Q: What does PBEsol give for O3-CoNaO2 (-1% biaxial strain in the (0001) plane)?
A: The strain energy per atom is 2.322 meV per atom.

Q: What does r2SCAN give for Al4CO4 (Cmc21, orthorhombic) (+2% uniaxial strain along [010], other dimensions held)?
A: The strain energy per atom is 2.745 meV per atom and the uniaxial stress (tension positive) is 3.534 GPa.

Q: What does r2SCAN give for HfSrO3 (Cmcm, orthorhombic) (-1% biaxial strain in the (001) plane)?
A: The strain energy per atom is 2.552 meV per atom and the avg. in-plane stress (+ = tension) is -3.013 GPa.

Task: estimate the r2SCAN result for ScInAlN3 (P3m1) (-2.25% uniaxial strain along [1-100], other dimensions held).
Answer: strain energy per atom 7.866 meV per atom and uniaxial stress (tension positive) -10.15 GPa

Q: What does PBEsol give for 4H-Ge (P63/mmc) (-2.4% uniaxial strain along [11-20], other dimensions held)?
A: The strain energy per atom is 5.669 meV per atom and the uniaxial stress (tension positive) is -3.391 GPa.

Q: What does LDA give for ordered Ca0.25Sr0.75S (P4/mmm, tetragonal) (+3% biaxial strain in the (100) plane, other dimensions held)?
A: The strain energy per atom is 18.97 meV per atom and the avg. in-plane stress (+ = tension) is 3.777 GPa.

Q: What does rVV10 give for BiTeF (P3m1, trigonal) (+0.8% uniaxial strain along [11-20])?
A: The strain energy per atom is 0.279 meV per atom and the uniaxial stress (tension positive) is 0.433 GPa.

Task: estimate the Stillinger-Weber (force field) result for ordered Cd0.5Hg0.5S (P3m1, trigonal) (-1.2% biaxial strain in the (0001) plane).
Answer: strain energy per atom 2.892 meV per atom and avg. in-plane stress (+ = tension) -1.565 GPa

Task: estimate the optB88-vdW result for Cd2ZnC3N6 (C2/m, monoclinic) (-1% biaxial strain in the (010) plane).
Answer: strain energy per atom 1.690 meV per atom and avg. in-plane stress (+ = tension) -2.145 GPa

Q: What does rigid-ion Morse (force field) give for ordered Sn0.5Ge0.5O2 (Cmmm, orthorhombic) (-1.5% biaxial strain in the (001) plane)?
A: The strain energy per atom is 7.371 meV per atom and the avg. in-plane stress (+ = tension) is -7.551 GPa.

Task: estimate the PET-OMat-S (machine-learned potential) result for Li4NCl (R-3m, rhombohedral) (-1% biaxial strain in the (0001) plane).
Answer: strain energy per atom 0.894 meV per atom and avg. in-plane stress (+ = tension) -1.157 GPa

Q: What does r2SCAN give for SnIn2S (I-42d, tetragonal) (+1.5% biaxial strain in the (001) plane)?
A: The strain energy per atom is 2.236 meV per atom and the avg. in-plane stress (+ = tension) is 0.761 GPa.

Q: What does r²SCAN+D3(BJ)-ATM give for high-temperature tetragonal NbPO5 (+1.6% biaxial strain in the (100) plane)?
A: The strain energy per atom is 4.640 meV per atom and the avg. in-plane stress (+ = tension) is 3.687 GPa.

Task: estimate the rVV10 result for NdHI2 (P63/mmc, hexagonal) (+2.25% shear strain between [11-20] and [0001]) (remark: doubtful).
Answer: strain energy per atom 0.363 meV per atom

Q: What does EAM (force field) give for Pd7Ti (Fm-3m, cubic) (+3% biaxial strain in the (001) plane)?
A: The strain energy per atom is 6.950 meV per atom and the avg. in-plane stress (+ = tension) is 2.059 GPa.

Q: What does r²SCAN+D3(BJ) give for tetragonal NbYO4 (I41/a, tetragonal) (+1.5% uniaxial strain along [001])?
A: The strain energy per atom is 1.650 meV per atom and the uniaxial stress (tension positive) is 2.845 GPa.